Calculated properties

| formula | symmetry | method | result |
|---|---|---|---|
| TiAu6 | C2/m | r²SCAN | formation energy from the elements -0.21 eV atom⁻¹ |
| Ca₂MoO₄ | Pbam | r²SCAN | calculated smallest direct gap 0.48 eV |
| ScSiO₂N | Pna2₁ | r²SCAN | magnetization M 0.00 Bohr magnetons per atom |
| LaAuS | P4/nmm | r2SCAN+rVV10 | N(EF) 0.30 per eV per atom |